Simulation summary

Crystal, Space group, Case, Method, Remark, Result
C40 HfSn2, -, crystal structure from r2SCAN, DFT-HSE06, -, "product of bulk resistivity and electron mean free path for current along a, with constant mean free path 15.1 ×10⁻¹⁶ Ω m²; ρ₀λ product along c (constant mean free path approximation) 19.1 ×10⁻¹⁶ Ω m²; resistivity-mean free path product ρλ in the constant-λ approximation (from the orientationally averaged conductivity) 16.3 ×10⁻¹⁶ Ω m²"
CaCu2Si2, I4/mmm, crystal structure from r2SCAN, DFT-HSE06, -, "product of bulk resistivity and electron mean free path for current along a, with constant mean free path 14.1 ×10⁻¹⁶ Ω m²; ρ₀λ product along c (constant mean free path approximation) 10.0 ×10⁻¹⁶ Ω m²; resistivity-mean free path product ρλ in the constant-λ approximation (from the orientationally averaged conductivity) 12.4 ×10⁻¹⁶ Ω m²"
Sc5Sn3, P63/mcm, crystal structure from r2SCAN, r2SCAN + SOC, -, "product of bulk resistivity and electron mean free path for current along a, with constant mean free path 39.9 ×10⁻¹⁶ Ω m²; ρ₀λ product along c (constant mean free path approximation) 32.5 ×10⁻¹⁶ Ω m²; resistivity-mean free path product ρλ in the constant-λ approximation (from the orientationally averaged conductivity) 37.1 ×10⁻¹⁶ Ω m²"
L12 Pt3Ga, -, crystal structure from r2SCAN, LAK, the lattice has imaginary phonons at 295 K in one or more functionals, ρ₀λ figure of merit in the constant-mean-free-path approximation 11.0 ×10⁻¹⁶ Ω m²
NaCu4S4, P-3m1, crystal structure from r2SCAN, DFT-PBEsol, -, "product of bulk resistivity and electron mean free path for current along a, with constant mean free path 18.8 ×10⁻¹⁶ Ω m²; ρ₀λ product along c (constant mean free path approximation) 3430 ×10⁻¹⁶ Ω m²; resistivity-mean free path product ρλ in the constant-λ approximation (from the orientationally averaged conductivity) 28.0 ×10⁻¹⁶ Ω m²"
Zr5Al3C, P63/mcm, crystal structure from r2SCAN, DFT-r2SCAN, -, "product of bulk resistivity and electron mean free path for current along a, with constant mean free path 41.9 ×10⁻¹⁶ Ω m²; ρ₀λ product along c (constant mean free path approximation) 7.20 ×10⁻¹⁶ Ω m²; resistivity-mean free path product ρλ in the constant-λ approximation (from the orientationally averaged conductivity) 16.1 ×10⁻¹⁶ Ω m²"
SrAuIn, Pnma, "r2SCAN structure, axes b < a < c", LAK, -, "product of bulk resistivity and electron mean free path for current along a, with constant mean free path 38.4 ×10⁻¹⁶ Ω m²; resistivity–mean free path product for transport along b, constant-λ approximation 23.5 ×10⁻¹⁶ Ω m²; ρ₀λ product along c (constant mean free path approximation) 24.6 ×10⁻¹⁶ Ω m²; resistivity-mean free path product ρλ in the constant-λ approximation (from the orientationally averaged conductivity) 27.5 ×10⁻¹⁶ Ω m²"
CrB-type ZrSi, -, -, DFT-HSE06, not checked against measurements, "product of bulk resistivity and electron mean free path for current along a, with constant mean free path 26.7 ×10⁻¹⁶ Ω m²; resistivity–mean free path product for transport along b, constant-λ approximation 24.2 ×10⁻¹⁶ Ω m²; ρ₀λ product along c (constant mean free path approximation) 21.3 ×10⁻¹⁶ Ω m²; direction-averaged ρ₀λ product (constant mean free path approximation) 23.9 ×10⁻¹⁶ Ω m²"
CaCu4In, F-43m, r2SCAN structure, DFT-PBEsol, -, ρ₀λ figure of merit in the constant-mean-free-path approximation 11.7 ×10⁻¹⁶ Ω m²
L21 Ni2ZrSn, -, crystal structure from r2SCAN, DFT-HSE06, -, ρ₀λ figure of merit in the constant-mean-free-path approximation 15.7 ×10⁻¹⁶ Ω m²
AuCu3-type YTl3, -, crystal structure from r2SCAN, LAK, -, ρ₀λ figure of merit in the constant-mean-free-path approximation 11.8 ×10⁻¹⁶ Ω m²
CaPdIn2, Cmcm, "structure optimized with r2SCAN, axes chosen so that b > c > a", DFT-PBEsol, -, "product of bulk resistivity and electron mean free path for current along a, with constant mean free path 15.7 ×10⁻¹⁶ Ω m²; resistivity–mean free path product for transport along b, constant-λ approximation 19.7 ×10⁻¹⁶ Ω m²; ρ₀λ product along c (constant mean free path approximation) 12.2 ×10⁻¹⁶ Ω m²; resistivity-mean free path product ρλ in the constant-λ approximation (from the orientationally averaged conductivity) 15.3 ×10⁻¹⁶ Ω m²"
CuAu-type LiBi, -, -, DFT-r2SCAN, not checked against measurements, "product of bulk resistivity and electron mean free path for current along a, with constant mean free path 8.40 ×10⁻¹⁶ Ω m²; ρ₀λ product along c (constant mean free path approximation) 16.9 ×10⁻¹⁶ Ω m²; direction-averaged ρ₀λ product (constant mean free path approximation) 10.1 ×10⁻¹⁶ Ω m²"
Ba7Al13, P-3m1, crystal structure from r2SCAN, DFT-HSE06, -, "product of bulk resistivity and electron mean free path for current along a, with constant mean free path 26.5 ×10⁻¹⁶ Ω m²; ρ₀λ product along c (constant mean free path approximation) 87.2 ×10⁻¹⁶ Ω m²; resistivity-mean free path product ρλ in the constant-λ approximation (from the orientationally averaged conductivity) 34.5 ×10⁻¹⁶ Ω m²"
Lu3Pt4, R-3, r2SCAN structure, DFT-r2SCAN, -, "product of bulk resistivity and electron mean free path for current along a, with constant mean free path 25.9 ×10⁻¹⁶ Ω m²; ρ₀λ product along c (constant mean free path approximation) 22.3 ×10⁻¹⁶ Ω m²; resistivity-mean free path product ρλ in the constant-λ approximation (from the orientationally averaged conductivity) 24.6 ×10⁻¹⁶ Ω m²"
pyrite-type PtBi2, Pa-3, crystal structure from r2SCAN, DFT-HSE06, "without dispersion, so weakly bound layers or chains may lie too far apart", ρ₀λ figure of merit in the constant-mean-free-path approximation 30.8 ×10⁻¹⁶ Ω m²
La2Ni5C3, P4/mbm, crystal structure from r2SCAN, LAK, -, "product of bulk resistivity and electron mean free path for current along a, with constant mean free path 91.9 ×10⁻¹⁶ Ω m²; ρ₀λ product along c (constant mean free path approximation) 75.8 ×10⁻¹⁶ Ω m²; resistivity-mean free path product ρλ in the constant-λ approximation (from the orientationally averaged conductivity) 85.8 ×10⁻¹⁶ Ω m²"
CaCu5-type SrCu5, -, -, LAK, not checked against measurements, "product of bulk resistivity and electron mean free path for current along a, with constant mean free path 13.7 ×10⁻¹⁶ Ω m²; ρ₀λ product along c (constant mean free path approximation) 7.24 ×10⁻¹⁶ Ω m²; direction-averaged ρ₀λ product (constant mean free path approximation) 10.6 ×10⁻¹⁶ Ω m²"
Li5In4, P-3m1, r2SCAN structure, r2SCAN + SOC, -, "product of bulk resistivity and electron mean free path for current along a, with constant mean free path 24.3 ×10⁻¹⁶ Ω m²; ρ₀λ product along c (constant mean free path approximation) 25.3 ×10⁻¹⁶ Ω m²; resistivity-mean free path product ρλ in the constant-λ approximation (from the orientationally averaged conductivity) 24.7 ×10⁻¹⁶ Ω m²"
NbRh, Pmma, -, r2SCAN + SOC, not checked against measurements; the lattice has imaginary phonons at 295 K in one or more functionals, "product of bulk resistivity and electron mean free path for current along a, with constant mean free path 12.0 ×10⁻¹⁶ Ω m²; resistivity–mean free path product for transport along b, constant-λ approximation 6.67 ×10⁻¹⁶ Ω m²; ρ₀λ product along c (constant mean free path approximation) 7.59 ×10⁻¹⁶ Ω m²; direction-averaged ρ₀λ product (constant mean free path approximation) 8.22 ×10⁻¹⁶ Ω m²"
Os3Sn7, Im-3m, r2SCAN structure, DFT-HSE06, -, ρ₀λ figure of merit in the constant-mean-free-path approximation 23.8 ×10⁻¹⁶ Ω m²
SrAg2, Imma, r2SCAN-optimized geometry with lattice parameters a < b < c, DFT-r2SCAN, -, "product of bulk resistivity and electron mean free path for current along a, with constant mean free path 15.7 ×10⁻¹⁶ Ω m²; resistivity–mean free path product for transport along b, constant-λ approximation 23.0 ×10⁻¹⁶ Ω m²; ρ₀λ product along c (constant mean free path approximation) 18.5 ×10⁻¹⁶ Ω m²; resistivity-mean free path product ρλ in the constant-λ approximation (from the orientationally averaged conductivity) 18.6 ×10⁻¹⁶ Ω m²"
BaMg4Ge3, P4/mmm, crystal structure from r2SCAN, DFT-PBEsol, -, "product of bulk resistivity and electron mean free path for current along a, with constant mean free path 59.5 ×10⁻¹⁶ Ω m²; ρ₀λ product along c (constant mean free path approximation) 99.4 ×10⁻¹⁶ Ω m²; resistivity-mean free path product ρλ in the constant-λ approximation (from the orientationally averaged conductivity) 68.7 ×10⁻¹⁶ Ω m²"
Ti6O, P-31c, crystal structure from r2SCAN, DFT-HSE06, -, "product of bulk resistivity and electron mean free path for current along a, with constant mean free path 25.7 ×10⁻¹⁶ Ω m²; ρ₀λ product along c (constant mean free path approximation) 24.2 ×10⁻¹⁶ Ω m²; resistivity-mean free path product ρλ in the constant-λ approximation (from the orientationally averaged conductivity) 25.2 ×10⁻¹⁶ Ω m²"